Computed values

At the r²SCAN level, MgZr<sub>5</sub>Ni<sub>6</sub> (space group Immm) shows an intensity reflection coefficient at 450 nm of 45 %, an intensity reflection coefficient at 550 nm of 47 %, an intensity reflection coefficient at 633 nm of 45 % and an intensity reflection coefficient at 650 nm of 46 %.

According to r²SCAN, Ta5W2 (space group R-3m) has a Ta 5d partial density of states at the Fermi level per eV per Ta atom of 0.86 and a W 5d partial density of states at the Fermi level per eV per W atom of 0.62.

According to r²SCAN, Sc<sub>4</sub>MnZn<sub>3</sub> (space group P4/mmm) has an ε″ (interband, 3 eV) of 11 and an ε″ (interband, 5 eV) of 8.0.

At the r²SCAN level, Sc<sub>3</sub>CoGa<sub>3</sub>Si<sub>2</sub> (space group P-62m) shows a CIE 1976 lightness of 76, a colour parameter a* of 3, a b* value of -3 and a CIE 1976 a,b chroma of 4.

At the r²SCAN level, Ba<sub>5</sub>SrZn<sub>4</sub> (space group P4/mmm) shows a plasma energy of 2.98 eV, an rms electron group velocity at E<sub>F</sub> of 4.00 ×10⁵ m/s, a ρ<sub>0λ</sub> product of 24.0 ×10⁻¹⁶ Ω m², a lowest plasma frequency ω<sub>p</sub> of 1.80 eV, a Drude plasma energy (maximum over directions) of 3.42 eV and a product of resistivity and electron mean free path along the most favourable axis of 18.0 ×10⁻¹⁶ Ω m².

According to r²SCAN, MnNi<sub>12</sub>Sn<sub>3</sub> (space group P4/mmm) has a (ρλ)_max (worst transport axis) of 27.5 ×10⁻¹⁶ Ω m² and a transport spin polarisation of 50 %.

At the r²SCAN level, Hf2Co12P7 (space group P-6) shows a mean atoms-in-molecules (AIM) charge on Hf of 1.84 e, a mean atoms-in-molecules (AIM) charge on Co of 0.10 e and a mean atoms-in-molecules (AIM) charge on P of -0.69 e.

According to r²SCAN, Ag<sub>2</sub>GaAl (space group R3m) has a width of the hyperbolic frequency range of 0.00 eV and a mean imaginary part of the interband dielectric function from 800 to 2500 nm of 47.

At the r²SCAN level, Hf<sub>4</sub>WIn<sub>3</sub> (space group P4/mmm) shows a (ρλ)_max (worst transport axis) of 101 ×10⁻¹⁶ Ω m².

At the r²SCAN level, Sc2Al (space group P63/mmc) shows an unscreened intraband plasma energy of 2.96 eV, a lowest unscreened intraband plasma energy over electric-field directions of 2.67 eV, a first (lowest) plasmon energy of 13.79 eV, a localized surface plasmon resonance quality factor −ε<sub>1</sub>/ε<sub>2</sub> at 633 nm of 0.14, a solar-weighted absorptance of an optically thick sample of 47 % and a daylight transmission at 10 nm thickness of 34 %.

At the r²SCAN level, La<sub>3</sub>Rh<sub>2</sub>(CN)<sub>2</sub>N (space group I4/mmm) shows a 5d orbital population per La atom (occupied states) of 1.6, a DOS-weighted average of E − E<sub>F</sub> over occupied La 5d states of -3.14 eV, a 4f orbital population per La atom (occupied states) of 0.2, a DOS-weighted average of E − E<sub>F</sub> over occupied La 4f states of -2.58 eV, a 4d orbital population per Rh atom (occupied states) of 8.1 and a DOS-weighted average of E − E<sub>F</sub> over occupied Rh 4d states of -3.27 eV.

At the r2SCAN+U level, LiWSb<sub>2</sub>O<sub>8</sub> (space group Cmmm) shows a W–O nearest-neighbor distance of 1.94 angstrom, a Sb–O nearest-neighbor distance of 1.96 angstrom and a Li–O nearest-neighbor distance of 2.06 angstrom.

According to r²SCAN, Sc<sub>5</sub>Bi<sub>2</sub>As<sub>2</sub> (space group Cmce) has a mean atoms-in-molecules (AIM) charge on Sc of 1.46 e, a mean atoms-in-molecules (AIM) charge on Bi of -1.69 e and a mean atoms-in-molecules (AIM) charge on As of -1.96 e.

According to r²SCAN, Zr<sub>4</sub>CuAl (space group P4/mcc) has an elastic modulus c<sub>11</sub> of 139 GPa, an elastic modulus c<sub>12</sub> of 100 GPa, an elastic modulus c<sub>13</sub> of 93.8 GPa, an elastic modulus c<sub>33</sub> of 108 GPa, an elastic modulus c<sub>44</sub> of 31.3 GPa and an elastic modulus c<sub>66</sub> of 16.3 GPa.

At the r2SCAN + spin-orbit coupling level, K2HgO2 (space group I4/mmm) shows a VB spin splitting of 0.00 meV, a linear-in-k valence-band spin-splitting parameter of 0.00 eV Å, a spin splitting of the conduction band of 0.00 meV and a coefficient α of the linear-in-k spin splitting in the conduction band of 0.00 eV Å.

According to HSE06, Ba<sub>2</sub>CaCo<sub>2</sub>O<sub>6</sub> (space group R-3m) has a calculated E<sub>g</sub> of 3.54 eV.

At the r²SCAN level, Mg<sub>3</sub>NbPt<sub>4</sub> (space group P4/mmm) shows a bulk modulus B of 155 GPa.

According to r2SCAN+rVV10, Cm<sub>2</sub>SiAt<sub>2</sub> (space group P-3m1) has an ε″ (interband, 0.5 eV) of 7.8, an ε″ (interband, 0.75 eV) of 4.9, an ε″ (interband, 1 eV) of 5.2, an ε″ (interband, 1.25 eV) of 7.3, an ε″ (interband, 1.5 eV) of 5.4 and an ε″ (interband, 2 eV) of 3.6.

At the r²SCAN level, YbHg<sub>2</sub> (space group P6/mmm) shows an ε′(633 nm) of -14 and an Im(ε) at 633 nm of 17.

At the r²SCAN level, CaYRu<sub>2</sub>In<sub>4</sub> (space group Amm2) shows a Ca 3d partial density of states at the Fermi level per eV per Ca atom of 0.15, an Y 4d partial density of states at the Fermi level per eV per Y atom of 0.38, a Ru 4d partial density of states at the Fermi level per eV per Ru atom of 0.67, an In 5s partial density of states at the Fermi level per eV per In atom of 0.040 and an In 5p partial density of states at the Fermi level per eV per In atom of 0.28.

According to r2SCAN+rVV10 shifted to the HSE06 gap, ScPoI (space group Pmmn) has a calculated excess of the optical onset over the energy gap of 0.55 eV, an absorption threshold for vertical transitions at α = 10 μm⁻¹ of 2.21 eV, an optical absorption coefficient for vertical transitions at a wavelength of 589 nm of 7.7 per μm and an ideal solar cell efficiency η (thickness L = 0.5 μm, direct absorption) of 17.7 %.

According to r2SCAN+rVV10 shifted to the HSE06 gap, (C6H4O2)(C6I2F4) (space group P-1) has a long-wavelength index of refraction of 1.89, an ε<sub>∞</sub> of 3.57, a real refractive index (589 nm) of 2.25, a long-wavelength birefringence of 0.570, a refractive-index anisotropy at 589 nm of 1.144 and an absorption threshold for vertical transitions at α = 1 μm⁻¹ of 2.08 eV.

At the r²SCAN level, Sc<sub>3</sub>MoB<sub>7</sub> (space group Cmcm) shows a mean imaginary part of the interband dielectric function from 800 to 2500 nm of 28.

At the r²SCAN level, MgCdGa<sub>4</sub>S<sub>8</sub> (space group P-4) shows a 4d orbital population per Cd atom (occupied states) of 10, an occupied Cd 4d band center relative to the valence band maximum of -7.43 eV, a 4s orbital population per Ga atom (occupied states) of 1.0, an occupied Ga 4s band center relative to the valence band maximum of -7.23 eV, a 4p orbital population per Ga atom (occupied states) of 1.7 and a 3p orbital population per S atom (occupied states) of 4.8.